Simulation summary

Formula; Symmetry; Method; Result
cubic Laves phase LaFe₂; -; DFT-r2SCAN; "mass density 7.724 g/cm^3; mean distance to the closest neighbouring atom 2.824 Å; lattice constant a 7.554 Å; avg. NN distance at the Fe site (6 neighbors) 2.671 Å"
SrCaS₂O₈; R-3, No. 148; DFT-r2SCAN; "mass density 3.443 g/cm^3; mean distance to the closest neighbouring atom 1.659 Å; lattice constant a 4.959 Å; length of lattice vector c 21.73 Å; avg. NN distance at the Ca site (6 neighbors) 2.376 Å"